When TlZnCrCl6 [P312] is calculated with r2SCAN+U+rVV10 shifted to the HSE06 gap, the ordinary index n_o at 589 nm (E ⊥ c) is 1.96 and the refractive index along the c axis at 589 nm is 1.99.
When tetragonal Pt2Pd2Ca2As3 [I-4m2, tetragonal] is calculated with DFT-r2SCAN, the electron occupation of the 4d subshell per palladium atom is 9.3, the barycentre of the filled part of the Pd 4d band referenced to the Fermi energy is -3.07 eV, the electron occupation of the 5d subshell per platinum atom is 9.0, the barycentre of the filled part of the Pt 5d band referenced to the Fermi energy is -3.38 eV, the electron occupation of the 4s subshell per arsenic atom is 1.7 and the barycentre of the filled part of the As 4s band referenced to the Fermi energy is -11.86 eV.